Simulation summary

We ran r2SCAN+rVV10 on CuInTe2 [I-42d] and found that its theoretical density is 6.04 g/cm3, its energy above the lowest-energy combination of other phases is -27 meV per atom and its cohesive energy (E_coh) is 3.28 eV/atom. In the lab, it shows a density of 6.1 g/cm³ (chalcopyrite) and a cohesive energy of 2.78 eV per atom (mass spectrometry).
We ran DFT (r2SCAN) on Y3Ni6Ge5 [Immm, orthorhombic] and found that its theoretical density is 7.52 g/cm3, its energy above the lowest-energy combination of other phases is 55 meV per atom, its cohesive energy (E_coh) is 4.91 eV/atom and its total density of states (TDOS) at EF is 0.72 per eV per atom.
When ZnNiP2O7 [P21/c, monoclinic] is calculated with r2SCAN+U, the theoretical density is 4.16 g/cm3 and the energy above the lowest-energy combination of other phases is -3 meV per atom.
We ran r2SCAN+rVV10 on wurtz-stannite Cu2MnSiSe4 and found that its theoretical density is 5.11 g/cm3, its energy above the lowest-energy combination of other phases is 7 meV per atom and its cohesive energy (E_coh) is 3.91 eV/atom.
When AgGa5Se8 [P-42m, tetragonal] is calculated with r2SCAN+rVV10, the theoretical density is 5.28 g/cm3, the energy above the lowest-energy combination of other phases is 6 meV per atom and the cohesive energy (E_coh) is 3.49 eV/atom.
When Sc2SiTe [I41/amd, tetragonal] is calculated with r2SCAN+rVV10, the theoretical density is 4.44 g/cm3, the cohesive energy (E_coh) is 4.97 eV/atom and the total density of states (TDOS) at EF is 0.158 per eV per atom.
We ran r2SCAN+rVV10 on SrRuB [P4/nmm] and found that its theoretical density is 4.69 g/cm3, its energy above the lowest-energy combination of other phases is 4 meV per atom and its cohesive energy (E_coh) is 5.29 eV/atom.
We ran hybrid DFT (HSE06) on Sr2MgGa3 [Cm, monoclinic] and found that its theoretical density is 4.42 g/cm3 and its energy above the lowest-energy combination of other phases is 30 meV per atom.
We ran DFT (PBEsol) on La2InO2 [I4/mmm, tetragonal] and found that its theoretical density is 6.16 g/cm3, its energy above the lowest-energy combination of other phases is 53 meV per atom and its total density of states (TDOS) at EF is 0.28 per eV per atom.
We ran DFT (r2SCAN) on Ti8ON3 [R-3m, rhombohedral] (treated as non-magnetic) and found that its theoretical density is 4.92 g/cm3, its cohesive energy (E_coh) is 6.03 eV/atom and its total density of states (TDOS) at EF is 0.766 per eV per atom.
We ran DFT (r2SCAN) on Rb2HfF6 [P-3m1, trigonal] and found that its theoretical density is 4.99 g/cm3, its energy above the lowest-energy combination of other phases is -21 meV per atom and its cohesive energy (E_coh) is 5.16 eV/atom.
When Ba8V2ON8 [P-1, triclinic] (treated as non-magnetic) is calculated with r2SCAN+rVV10, the theoretical density is 5.71 g/cm3 and the cohesive energy (E_coh) is 4.94 eV/atom.
We ran DFT (r2SCAN) on Ca2HgZnTe4 [I-42m, tetragonal] and found that its theoretical density is 4.71 g/cm3, its energy above the lowest-energy combination of other phases is 205 meV per atom and its cohesive energy (E_coh) is 2.85 eV/atom.
We ran DFT (r2SCAN) on orthorhombic IrSi and found that its theoretical density is 12.95 g/cm3, its cohesive energy (E_coh) is 6.63 eV/atom and its total density of states (TDOS) at EF is 0.349 per eV per atom. In the lab, it shows a density of 13.1 g/cm³.
When Nb2SnC MAX phase is calculated with DFT (r2SCAN), the theoretical density is 8.26 g/cm3, the cohesive energy (E_coh) is 6.42 eV/atom and the total density of states (TDOS) at EF is 0.407 per eV per atom. As measured, it has a density of 8.4 g/cm³.
When LuRhSn [P-62m] is calculated with DFT (r2SCAN), the theoretical density is 10.97 g/cm3, the energy above the lowest-energy combination of other phases is -49 meV per atom, the cohesive energy (E_coh) is 5.27 eV/atom and the total density of states (TDOS) at EF is 0.53 per eV per atom.
We ran r2SCAN+rVV10 on Pt2Au3 [R-3m, rhombohedral] and found that its theoretical density is 19.98 g/cm3, its energy above the lowest-energy combination of other phases is 17 meV per atom, its cohesive energy (E_coh) is 4.66 eV/atom and its total density of states (TDOS) at EF is 0.43 per eV per atom.
We ran r2SCAN+rVV10 on SrY2O4 [Fd-3m, cubic] (treated as non-magnetic) and found that its theoretical density is 4.72 g/cm3 and its cohesive energy (E_coh) is 6.79 eV/atom. In the lab, SrY2O4 (Pnma) shows a density of 5.28 g/cm³ (polycrystal, 298 K, 98.8% dense, geometric measurement).
We ran DFT (r2SCAN) on TlAlTe2 [I4/mcm] and found that its theoretical density is 6.31 g/cm3, its energy above the lowest-energy combination of other phases is -80 meV per atom and its cohesive energy (E_coh) is 3.12 eV/atom.
We ran DFT (r2SCAN) on V7Sn [I4/mmm, tetragonal] and found that its theoretical density is 6.82 g/cm3, its energy above the lowest-energy combination of other phases is 10 meV per atom, its cohesive energy (E_coh) is 4.56 eV/atom and its total density of states (TDOS) at EF is 0.94 per eV per atom.
We ran hybrid DFT (HSE06) on NdY3Mo8O30 [P1, triclinic] and found that its theoretical density is 3.97 g/cm3 and its energy above the lowest-energy combination of other phases is 11 meV per atom.
We ran DFT (r2SCAN) on Co7Ge8WTe8 [P1, triclinic] and found that its theoretical density is 8.29 g/cm3, its energy above the lowest-energy combination of other phases is 107 meV per atom and its cohesive energy (E_coh) is 3.79 eV/atom.
When Ir2GaB [Cmcm] is calculated with DFT (r2SCAN), the theoretical density is 15.59 g/cm3, the energy above the lowest-energy combination of other phases is 37 meV per atom, the cohesive energy (E_coh) is 6.15 eV/atom and the total density of states (TDOS) at EF is 0.27 per eV per atom.
When ordered CdSe0.2S0.8 [I-4m2, tetragonal] is calculated with r2SCAN+rVV10, the theoretical density is 4.98 g/cm3, the energy above the lowest-energy combination of other phases is 5 meV per atom and the cohesive energy (E_coh) is 2.93 eV/atom.